* Bi1 Hg1 Rb2 (Cmcm): rev-vdW-DF2 (remark: doubtful: it includes the strain energy of another functional's geometry) ΔHf -0.29 eV per atom
* Ba2 Fe1 Lu1 O6 (Fm-3m): LAK (remark: not the ground state) calculated band gap Eg 0.65 eV
* Bi1 I6 In2 Rb1 (R3): DFT-HSE06 lowest optical-branch frequency at the BZ center (negative for an imaginary mode) 22.79 cm-1
* Bi1 O5 V1 (C2/c), +1.5% biaxial strain in the (001) plane: DFT-PBEsol strain energy per atom 1.709 meV per atom, average of the two in-plane principal stresses (tension taken as positive) 1.151 GPa
* CsSnH (Ama2): AM05 electron effective mass m* 0.27 mₑ
* ScNi4Ag (F-43m): DFT-HSE06 DOS within ~0.2 eV of EF 0.397 states/eV per atom
* Ir1 Li2 Sb1 (F-43m): HSEsol lowest optical-branch frequency at the BZ center (negative for an imaginary mode) 150.9 cm-1
* Hf3S4Se2 (P3m1): r2SCAN+D3(BJ) average volume per atom 23.3 Å^3/atom
* 4H-Ge, +3.6% biaxial strain in the (11-20) plane: DFT (LDA) strain energy per atom 26.87 meV per atom, average of the two in-plane principal stresses (tension taken as positive) 4.817 GPa
* ThCr2Si2-type LaNi2As2, -1.5% biaxial strain in the (001) plane: PET-MAD-S 1.6 (machine-learned potential) lowest optical-branch frequency at the BZ center (negative for an imaginary mode) 53.36 cm-1
* ZrAl2Si (I4/mmm): DFT (LDA) ΔHf -0.52 eV per atom
* Hg3 Se4 Zn1 (I-42m): revM06 calculated band gap Eg 1.77 eV